DFT results

HSE06 gives Se on F's site in α-AlF3 (space group R-3c) (remark: the host's gap may be too narrow; not checked against measurements) a transition level above valence band (+3/+1) of 3.18 eV, a transition level below conduction band (+3/+1) of 7.36 eV, a transition level above valence band (+1/0) of 4.40 eV, a transition level below conduction band (+1/0) of 6.15 eV, a transition level above valence band (0/-1) of 6.73 eV and a transition level below conduction band (0/-1) of 3.81 eV.
HSE06 on r2SCAN geometries predicts that an O atom (bonded to 2 Ga and 1 Zn; to 2 Ga without the defect; 3.92 Å from the defect) at an O vacancy (charge +2; the missing O was bonded to 2 In, 1 Ga and 1 Zn; nearest metals In at 2.0 Å, Zn at 2.0 Å, In at 2.4 Å, Ga at 2.6 Å and Ga at 3.6 Å) in amorphous In-Ga-Zn-O (In:Ga:Zn = 2:3:1) (remark: such values missed their lab check; a learned potential made the glass) has a quadrupole coupling C_Q of ¹⁷O of -6.64 MHz.
ωB97X-D3(BJ) predicts that gaseous IrH(CH3)Cl(CO)3 has a dipole moment of 4.06 D.
HSE06 predicts that an interfacial N dangling bond backed by three Ga, with H added, in Si3N4 on the polar faces of GaN (1.0 Å deep in GaN, interface 2, N-face (000-1) GaN/Si3N4) (remark: one site in one model; the defect moves or rebonds away from this site; a lower structure may be missing; not checked against measurements) has a passivation reaction energy (negative if exothermic) exchanging atoms with H2 molecules (Fermi level at mid-gap of GaN) of -1.24 eV.